DFT results

Crystal, Case, Theory, Remark, Isotropic ¹⁸³W hyperfine coupling a [MHz]
m-HfO2, "Ba(Hf)-W(Hf) pair, charge -1, spin 1/2, about C1 symmetry, nucleus: W with 6 O at 1.76 to 2.11 Å, part of the defect and with the most spin", HSE06, "transition-metal guests' couplings missed their lab check; much of the isotropic part may be the PAW potential's error; the PAW potential made test molecules' isotropic parts too large; the orbital term is left out, and may be large; the isotropic part lacks core polarization; in a test radical the isotropic part was over 25% off the all-electron value", -180